We ran r²SCAN on NaReO3 (P21/c) and found that its theoretical E_gap is 0.00 eV.
When Th3Ni3Sb4 (I-43d) is calculated with HSE, the theoretical E_gap is 1.02 eV.
When hafnon (HfSiO4) is calculated with DD-r2SCANH with spin-orbit coupling, the theoretical E_gap is 8.62 eV. Experiment gives HfSiO4 (amorphous) a band gap of 6.0 eV.
When Cs2Mn3Se4 (Ibam) is calculated with GGA-PBE, the theoretical E_gap is 1.45 eV.
We ran r²SCAN on VO(AsO4) (P1) and found that its theoretical E_gap is 2.56 eV.
When Sr18Dy7Ga5O36 (P-3) is calculated with HSE (remark: 4f levels left out), the theoretical E_gap is 5.03 eV.
We ran r2SCANh on MgSnO3 (C2/m) and found that its theoretical E_gap is 3.36 eV. In the lab, MgSnO3 (phase not stated) shows an optical gap of 3.38 eV (film, direct allowed, spray-deposited from 1:1 Mg:Sn solution, annealed at 500 C, Tauc plot).
We ran HSE on Sr2BiO3I (P21/m) and found that its theoretical E_gap is 4.25 eV.
When LuAcO3 (I4/mcm) is calculated with HSE, the theoretical E_gap is 4.55 eV.
When CuO (P42/m) is calculated with r²SCAN, the theoretical E_gap is 0.00 eV.
We ran HSE on CsPt2In (I-42d) and found that its theoretical E_gap is 0.28 eV.
We ran HSE on YSI (Pmmn) and found that its theoretical E_gap is 3.53 eV.
When V2Sb (Pmmn) is calculated with r²SCAN, the theoretical E_gap is 0.00 eV.
When Heusler LuCu2In is calculated with GGA-PBE, the theoretical E_gap is 0.00 eV.
When Cs2LiCuCl4 (C2) is calculated with HSE, the theoretical E_gap is 4.32 eV.
We ran HSE on BaAg2ZrS4 (I222) and found that its theoretical E_gap is 1.86 eV.
We ran HSEsol on KAuTe2 (C2/m) and found that its theoretical E_gap is 0.00 eV.
We ran HSE on NaAgI2 (I-42d) and found that its theoretical E_gap is 3.50 eV.
When Cu2InGaS4 (I-4) is calculated with r²SCAN, the theoretical E_gap is 0.79 eV.
When Ba2LuNbO6 (I4/m) is calculated with DD-RSH-CAM with spin-orbit coupling, the theoretical E_gap is 5.64 eV.
We ran HSE on SrCaNCl (R-3m) and found that its theoretical E_gap is 3.01 eV.
We ran HSE on Ag2PbO2 (C2/c) and found that its theoretical E_gap is 2.25 eV.
When NaLuHgF6 (P-1) is calculated with PBE0, the theoretical E_gap is 6.02 eV.
When Ac4BiO4Br (C2/m) is calculated with r2SCANh, the theoretical E_gap is 0.36 eV.